Sr₂CdGeN [P2₁/m], (001) plane strained biaxially by -1% by PET-MAD-S 1.6 (machine-learned potential) -> cell volume per atom 24.7 Å³ per atom
Cu₄NpO₅ [I4/m] by GGA-PBEsol -> VRH shear modulus G 11.74 GPa, Young's modulus (Voigt–Reuss–Hill average) 34.38 GPa, elastic stiffness coefficient c11 225.4 GPa, elastic stiffness coefficient c12 186.9 GPa, elastic stiffness coefficient c13 138.6 GPa, elastic stiffness coefficient c33 146.5 GPa
Pb₃Sn₂ZnTe₆ [C2/m] by HSE06 hybrid DFT -> calculated minimum vertical band gap 0.791 eV
Pt₂FeCo [Imm2] by HSE03 -> calculated band-gap energy 0.00 eV
Cd₂WVN₄ [P-6m2], in the unit cell of Cd₂WMoN₄ by HSE06 hybrid DFT -> net spin moment 0.14 μB per atom
BaAg₂TlSe₄ [I-42m] by HSE06 hybrid DFT -> lowest optical phonon frequency at Γ (imaginary shown as negative) 43.67 cm-1
LaZrNbO₆ [P-31c] by TM -> cell volume per atom 14.3 Å³ per atom
CrNi₃Te₄ [R3m], 120-degree spiral spin configuration by HSE06 hybrid DFT -> net spin moment 0.00 μB per atom